BaNa2KH5 [C2, No. 5] | r²SCAN | net magnetic moment μ 0.00 Bohr magnetons per atom
Ru2Mg3La [P6/mmm, No. 191] | r²SCAN | net magnetic moment μ 0.24 Bohr magnetons per atom
IrLi2 [P6/mmm, No. 191] | GGA-PBE | net magnetic moment μ 0.00 Bohr magnetons per atom
PtSrBaCs [P3m1, No. 156] | r2SCAN+rVV10 | net magnetic moment μ 0.00 Bohr magnetons per atom
Ac2Sn2O7 [Imma] | r²SCAN | net magnetic moment μ 0.00 Bohr magnetons per atom
BaThO3 [Pnma] | r2SCAN+rVV10 | net magnetic moment μ 0.00 Bohr magnetons per atom
marcasite FeTe2 [Pnnm, No. 58] | r2SCAN+rVV10 | net magnetic moment μ 0.00 Bohr magnetons per atom
NbMnSr2O6 [I4/m, No. 87] | r²SCAN | net magnetic moment μ 0.00 Bohr magnetons per atom
CsAlSiO4 [P31c] | r²SCAN | net magnetic moment μ 0.00 Bohr magnetons per atom
Ba4Ge4H [P2_1/m, No. 11] | r2SCAN+rVV10 | net magnetic moment μ 0.00 Bohr magnetons per atom
CoZrP [Pnma, No. 62] | r²SCAN | net magnetic moment μ 0.00 Bohr magnetons per atom
Lu2SrO4 [Fd-3m, No. 227] | r²SCAN | net magnetic moment μ 0.00 Bohr magnetons per atom
VNa3OS3 [R3m, No. 160] | r²SCAN | net magnetic moment μ 0.00 Bohr magnetons per atom
BiKTe2 [R-3m, No. 166] | r²SCAN | net magnetic moment μ 0.00 Bohr magnetons per atom
Na5K2O2Br3 [I4/mmm, No. 139] | GGA-PBEsol | net magnetic moment μ 0.00 Bohr magnetons per atom
PtCaF6 [P-31c, No. 163] | r2SCAN+rVV10 | net magnetic moment μ 0.00 Bohr magnetons per atom
AlPtK [P4/nmm, No. 129] | r2SCAN+rVV10 | net magnetic moment μ 0.00 Bohr magnetons per atom
PtTi [Cmcm, No. 63] | GGA-PBE | net magnetic moment μ 0.00 Bohr magnetons per atom
HfBaN2 [P4/nmm, No. 129] | GGA-PBEsol | net magnetic moment μ 0.00 Bohr magnetons per atom
MgCs3H5 [I4/mcm, No. 140] | r²SCAN | net magnetic moment μ 0.00 Bohr magnetons per atom
LaB2C2 [P4/mbm] | r2SCAN+rVV10 | net magnetic moment μ 0.00 Bohr magnetons per atom
PdCs3H5 [P4/mbm, No. 127] | r²SCAN | net magnetic moment μ 0.00 Bohr magnetons per atom
half-Heusler NiTbSb | r²SCAN (remark: 4f moments left out) | net magnetic moment μ 0.00 Bohr magnetons per atom
NH4K3I4 [I-43m, No. 217] | r2SCAN+rVV10 | net magnetic moment μ 0.00 Bohr magnetons per atom
MgBa2TeO6 [Fm-3m, No. 225] | r²SCAN | net magnetic moment μ 0.00 Bohr magnetons per atom
LiBa2Ir3 [R-3m] | GGA-PBE | net magnetic moment μ 0.00 Bohr magnetons per atom
TiTeSe4 [Cmcm, No. 63] | optB86b-vdW | net magnetic moment μ 0.00 Bohr magnetons per atom
MgHg2 [I4/mmm] | GGA-PBE | net magnetic moment μ 0.00 Bohr magnetons per atom
BeRh [Pm-3m, No. 221] | r²SCAN | net magnetic moment μ 0.00 Bohr magnetons per atom
Pt3LaB2 [P6/mmm, No. 191] | r²SCAN | net magnetic moment μ 0.05 Bohr magnetons per atom
ZnAl2Te4 [Pc] | r²SCAN | net magnetic moment μ 0.00 Bohr magnetons per atom
Tl2Pd3Cs [P-3m1, No. 164] | r2SCAN+rVV10 | net magnetic moment μ 0.00 Bohr magnetons per atom